We ran r²SCAN+rVV10 on the cadmium tin antimonide CdSn2Sb2 (R-3m, rhombohedral) and found that its formation energy per atom is 0.06 eV atom⁻¹.

When Mg2CoZn3 (R-3m) is calculated with r2SCAN, the net magnetic moment μ is 0.00 Bohr magnetons per atom.

We ran r2SCAN on Zr2N (P42/mnm) and found that its formation energy per atom is -1.38 eV atom⁻¹.

When the (132) facet of cadmium zinc sulfide Cd2ZnS3 (Imm2, orthorhombic) is calculated with r2SCAN, the γ_surf is 0.48 J/m².

We ran r2SCAN on the barium lanthanum oxide Ba5LaO6 (C2/m, monoclinic) and found that its mass per unit volume is 6.25 g/cm³, its formation energy ΔEcp relative to the most competing phases is 8 meV per atom, its cohesive energy of the solid is 5.43 eV atom⁻¹ and its D(EF) is 0.18 per eV per atom.

We ran r2SCAN on Hf2Mn3Ni (P63/mmc) and found that its average volume per atom is 15.6 A^3/atom.

When the (411) facet of strontium tungsten oxide SrW4O12 (Im-3m, cubic) is calculated with r²SCAN+rVV10, the γ_surf is 1.33 J/m².

When pyrochlore Lu2Ti2O7 (Fd-3m, cubic) (bands: hse06, direction: fastest, kelvin: 300, field: 300, length: 50, mass: 1.75) is calculated with ensemble Monte Carlo (on r²SCAN's valleys corrected by HSE06, with an input set by hand) (remark: with an input chosen by hand, with imaginary phonons left out), the maximum electron drift velocity is 0.52 10⁷ cm/s, the electric field to reach 90% of the maximum electron drift velocity is 1600 kV/cm, the relative decrease in electron velocity between the peak-velocity field and twice that field is 8 %, the electron drift velocity under an applied field of 300 kV/cm is 0.23 10⁷ cm/s, the average energy per electron in an electric field of 300 kV/cm is 0.052 eV and the electron v_avg from x = 0 to 50 nm under an applied field of 300 kV/cm is 0.229 10⁷ cm/s.

When monoclinic Ga2S3 is calculated with HSE06, the calculated Eg^dir is 2.93 eV, the calculated band gap in the presence of spin-orbit coupling is 2.92 eV, the mass per unit volume is 3.51 g/cm³ and the formation energy ΔEcp relative to the most competing phases is -27 meV per atom. As measured, Ga2S3 (Cc) has a band gap of 3.2 eV, a band gap of 2.8 eV and a density of 3.7 g/cm³.

When the iron boride Fe3B2 (Cmmm, orthorhombic) is calculated with r2SCAN, the largest atom-resolved magnetic moment is 2.86 μB, the μ_0M_s is 1.87 T, the spin polarization ratio at the Fermi energy (absolute value) is 10 % and the energetic preference for ferromagnetism over the lowest-lying alternative ordering is 28 meV per magnetic atom.

When Hf3SnO8 (P2) is calculated with r²SCAN+rVV10, the average volume per atom is 12.1 A^3/atom.

We ran Boltzmann equation in the hybrid HSE06, with Ba's mass set to 10 on the barium titanium oxide BaTi4O9 (Pmmn, orthorhombic) (temperature: 300, mass of: Ba, mass: 10.0) and found that its HSE06 Boltzmann-transport mean phonon thermal conductivity at 300 K with mass substitution on one element is 3.11 W/mK, its lattice thermal conductivity along the most conductive direction at 300 K from the Boltzmann transport equation (HSE06, atomic mass of one element changed) is 4.27 W/mK, its lowest directional κL at 300 K from the HSE06 phonon Boltzmann transport equation with one element's mass modified is 2.50 W/mK, its phonon thermal conductivity anisotropy (highest/lowest direction) at 300 K from the Boltzmann equation in HSE06, with mass substitution on one element is 1.71, its HSE06-BTE mean phonon thermal conductivity κph at 300 K with no isotope disorder and the mass of one element substituted is 3.12 W/mK and its phonon ⟨Γ/ω⟩ at 300 K (HSE06, BTE, modified mass for one element) is 4.30 %.

We ran r2SCAN on the (101) facet of niobium boride Nb2B3 (Cmcm, orthorhombic) and found that its workfunction is 4.22 eV.

We ran HSE06, intrinsic part, bands filled at 300 K on the tantalum sulfide Ta3S4 (P63/m, hexagonal) and found that its spin-Hall conductivity (SHC) at the HSE06 level is -39 ħ/e S/cm and its unconventional spin Hall conductivity (HSE06, spin polarisation along the spin flow) is 143 ħ/e S/cm.

We ran r²SCAN+rVV10 on zinc-blende MgO and found that its lattice contribution to the thermal conductivity at 300 K, maximized over direction (Boltzmann equation, r2SCAN functional) is 128.82 W/mK.

We ran r²SCAN, from the optical spectrum on the Ti-Ni-Ga compound TiNiGa (P-62m, hexagonal) and found that its ħω_p (Drude) is 2.39 eV.

When TlFeMo2O8 (Pnma) is calculated with HSE06, on the structure from r²SCAN+U, of the electrons alone, at long wavelengths, the birefringence magnitude is 0.057 and the refractive index is 1.982.

We ran r2SCAN on the (210) facet of gallium tin telluride Ga2SnTe (P-4m2, tetragonal) and found that its γ_surf is 0.49 J/m².

We ran r²SCAN+U on perovskite TbVO3 (Pnma, orthorhombic) and found that its average volume per atom is 11.3 A^3/atom.

We ran r²SCAN, from the Fermi surface on the yttrium hafnium nitride YHfN2 (R-3m, rhombohedral) and found that its direction-averaged plasma frequency is 6.37 eV.

We ran r2SCAN on the (11-22) facet of manganese iron germanide Mn4FeGe3 (P-31m, trigonal) and found that its workfunction is 4.32 eV.

We ran r2SCAN on the (210) surface of SmPtGe (Pnma) and found that its γ_surf is 1.27 J/m².

We ran r2SCAN on the scandium iron carbide Sc2FeC2 (C2/m, monoclinic) and found that its incompressibility is 122 GPa.

We ran r2SCAN on Mn3GeC (I4/mcm, tetragonal) and found that its width of the photon-energy range with indefinite permittivity is 0.00 eV, its chroma C* is 7, its CIE 1976 lightness (L*) is 76.9, its CIE a* is 1, its b* value is 7 and its smallest eigenvalue of the plasma frequency tensor is 1.90 eV.

When CdGaSbTe (R3m, rhombohedral) is calculated with r²SCAN+rVV10, the modulus of rigidity is 23 GPa and the Young modulus is 59 GPa.

We ran derived from Berry phases for the Born charges (r²SCAN+U+rVV10) on the iron vanadium molybdenum oxide FeVMoO7 (P-1, triclinic) and found that its max. principal BEC of Mo is 5.68 e.

When the zirconium gallium carbide Zr3GaC (Cmcm, orthorhombic) is calculated with r2SCAN, the modulus of rigidity is 95 GPa and the Young modulus is 232 GPa.

When GeNb5Se8 (C2/m, monoclinic) is calculated with r2SCAN, the average volume per atom is 20.7 A^3/atom.

When the W-Mo compound W2Mo5 (R-3m, rhombohedral) is calculated with r2SCAN, the mass per unit volume is 12.79 g/cm³, the formation energy ΔEcp relative to the most competing phases is 2 meV per atom, the cohesive energy of the solid is 6.30 eV atom⁻¹ and the D(EF) is 0.50 per eV per atom.

We ran r2SCAN on the Y-Ru-Cd compound Y4RuCd (F-43m, cubic) and found that its signed spin polarisation of the current (majority +, minority −) is 0.00 %, its smallest principal plasma frequency is 0.98 eV, its largest principal plasma frequency is 0.98 eV, its resistivity scaling figure of merit ρ0 × λ is 63.3 10⁻¹⁶ Ω m², its ρ × λ (best axis) is 63.3 10⁻¹⁶ Ω m² and its (ρλ)_max (worst axis) is 63.3 10⁻¹⁶ Ω m².

We ran r²SCAN+U on the vanadium molybdenum oxide VMo2O6 (Pmn21, orthorhombic) and found that its incompressibility is 242 GPa.

We ran Boltzmann equation in r²SCAN, with Cd's mass set to 65.4 on CdAsP (Pna21) (temperature: 300, mass of: Cd, mass: 65.4) and found that its average lattice thermal conductivity at 300 K (BTE, r2SCAN) with the atomic mass of one element changed is 8.28 W/mK, its largest principal value of the r2SCAN BTE lattice thermal conductivity tensor at 300 K with the mass of one element artificially altered is 8.85 W/mK, its r2SCAN BTE phonon thermal conductivity κph in the direction of poorest heat conduction at 300 K, with one element assigned a different mass is 7.65 W/mK, its lattice thermal conductivity anisotropy κ_max/κ_min at 300 K with one element's mass changed (BTE, r2SCAN) is 1.16, its r2SCAN BTE isotope-pure κph at T = 300 K, averaged over directions, with one element assigned a different mass is 8.34 W/mK and its r²SCAN BTE mode-averaged phonon linewidth normalized by frequency at 300 K with mass substitution on one element is 1.09 %.